According to PET-OMAD-S+D3(BJ) (machine-learned potential), C16H30Si2 (P-1) (remark: without LO-TO splitting) has a highest zone-center phonon of 3051 cm⁻¹.